DFT results

Within r2SCAN+SOC, the (100) Sc₄SiSe₃ surface (I4/mmm) (13.5 Å thick film) (remark: doubtful: it includes the strain energy of another functional's geometry) is found to have an E_surf of 0.64 J/m^2.